DFT results

compound, system, functional, remark, EC at 0.21 of ΓZ minus E_CBM (undoped host) [eV], change on doping in the energy of the conduction valley at 0.21 of the way from Γ to Z relative to the band edge [eV], "energy of the R conduction valley above the CBM, undoped host [eV]", "Δ energy of the R conduction valley above the CBM, doped vs. undoped [eV]"
InAlP2 (space group P-4m2) in which Ge replaces 6.25% of the Al atoms (6.8×10²⁰ cm⁻³), "ordered alloy, neutral dopants in a periodic supercell, undoped r2SCAN lattice parameters, without SOC", r2SCAN, not checked against measurements, 0.134, -0.020, 0.267, 0.010
InAlP2 (space group P-4m2) in which Cd replaces 6.25% of the Al atoms (6.8×10²⁰ cm⁻³), "ordered alloy, neutral dopants in a periodic supercell, undoped r2SCAN lattice parameters, without SOC", TASK on r²SCAN geometries, not checked against measurements, 0.108, -0.013, 0.103, -0.026
InAlP2 (space group P-4m2) in which Ge replaces 3.12% of the Al atoms (3.4×10²⁰ cm⁻³), "ordered alloy, neutral dopants in a periodic supercell, undoped r2SCAN lattice parameters, without SOC", r2SCAN, not checked against measurements, 0.134, -0.016, 0.267, 0.005